Computed values

formula	space group	functional	E$_{form}$ [eV per atom]
MgZn$_{4}$Se$_{3}$Te$_{2}$	Cm	PBEsol	-0.65